First-principles data

| Compound | Case | Theory | Remark | log₁₀ of the first-order rate constant for barrier crossing at 300 °C, in s⁻¹ | log₁₀ of the first-order rate constant for barrier crossing at 400 °C, in s⁻¹ | log₁₀ of the first-order rate constant for barrier crossing at 500 °C, in s⁻¹ |
|---|---|---|---|---|---|---|
| clean Ge(001)-(2×1) apart from the reaction site | reaction NH2* → NH* + H* (decomposition of an adsorbed fragment; the group's H moves to a surface Ge atom that is two bonds from its site, and its N atom bonds to a surface Ge atom that is bonded to its site) at neighbouring atoms of two dimers in one row (Ge-NH2 and Ge-H), 2.56 nm² slab cell | transition-state theory on rev-vdW-DF2//r2SCAN+rVV10 | r2SCAN+rVV10 missed its lab check on barriers; a spin crossing wasn't calculated; a state with two lone dangling bonds may have a lower, spin-polarized form; may be too high, as neighbouring dimers tilt alike at a saddle | -2.5 | -0.3 | 1.3 |